Within DFT-r2SCAN, KAlP4O12 in C2/m is found to have a shortest P–O distance of 1.47 Å, a shortest Al–O distance of 1.86 Å and a shortest K–O distance of 2.76 Å. Within DFT-r2SCAN, SrMg2Ga6 in Immm is found to have a nearest-neighbour spacing d(Ga–Ga) of 2.49 Å, a shortest Mg–Ga distance of 2.68 Å and a shortest Sr–Ga distance of 3.21 Å. Zr3Pd3ZnIn2 in Amm2 was studied in DFT-r2SCAN, where its shortest Pd–Zn distance equals 2.58 Å, its shortest Pd–In distance equals 2.71 Å and its shortest Zr–Pd distance equals 2.78 Å. Within r2SCAN+rVV10, C3H10Br3HgN in P21/c is found to have a shortest N–H distance of 1.03 Å, a shortest H–C distance of 1.09 Å and a shortest Hg–Br distance of 2.57 Å.